DFT results

[PBEsol] MoSe2, sheet: minimum optical phonon frequency ω_min at the Γ point (imaginary modes negative) = 167.9 cm^-1
[MACE-MPA-0 (machine-learned potential)] orthorhombic AgCuHg (No. 74): minimum optical phonon frequency ω_min at the Γ point (imaginary modes negative) = -41.10 cm^-1
[PBE+D3(BJ)] rhombohedral As2PbSi (No. 160), +1.5% equibiaxial strain in (0001): minimum optical phonon frequency ω_min at the Γ point (imaginary modes negative) = 42.92 cm^-1
[LDA] InGaPSb (P3m1), +1.2% biaxial strain in the (0001) plane: minimum optical phonon frequency ω_min at the Γ point (imaginary modes negative) = 43.63 cm^-1